Task: estimate the RPBE on r²SCAN geometries result for slip by 1/2[1$\bar{1}$0] on the (110) plane in TaC (Fm$\bar{3}$m) (ε$_{xx}$ = ε$_{yy}$ = +2%, with x and y in the plane) (remark: not checked against measurements).
Answer: unstable stacking energy, atoms relaxed only perpendicular to the fault plane 1371 mJ/m²

Q: What does PBE0-D3(BJ) on r²SCAN+rVV10 geometries give for the reaction Si-N + H2O → Si-OH + H-N of one molecule with one Si-N bond in amorphous Hf2Si2O5N2 (at one 1.69 Å bond picked for a low transition state, with the attacked Si bonded to 3 O and 1 N, and the leaving N to 1 Si and 3 Hf at angles of 95°, 97° and 138° to the bond) (remark: not checked against measurements; a learned potential made the glass; other bonds change too; the search is unsure in glasses with a metal)?
A: The relative energy ΔE of the reactant complex (free gas + empty glass = 0) is -0.64 eV.

Task: estimate the LAK on r²SCAN geometries result for tungsten-doped SnO$_{2}$ (P42/mnm) with [W_Sn] = 5.7×10²⁰ cm⁻³ (2.08% of that sublattice) (neutral dopants in a periodic supercell, undoped r2SCAN lattice parameters, without SOC) (remark: the same calculation in HSE06 missed its lab check).
Answer: Fermi energy E$_{F}$ above the valence-band maximum (VBM) 3.074 eV, blue shift of the absorption edge 1.018 eV, m*$_{e}$,opt 0.358 m0 and bare plasma frequency ω$_{p}$ 1.49 eV

Q: What does harmonic transition-state theory on rev-vdW-DF2 give for the dissociation step AlH$_{2}$(N(CH$_{3}$)$_{3}$)(ad) → AlH$_{2}$(ad) + N(CH$_{3}$)$_{3}$(ad) on the Ni(111) slab (remark: this method missed its lab check on barriers; only an estimate, as no saddle converged; a reactant or product has no intact minimum; further bonds break past the saddle)?
A: The log10 of the forward rate coefficient in s⁻¹ at 200 °C is 0.7, the log10 of the forward rate coefficient in s⁻¹ at 300 °C is 2.7 and the log10 of the forward rate coefficient in s⁻¹ at 400 °C is 4.0.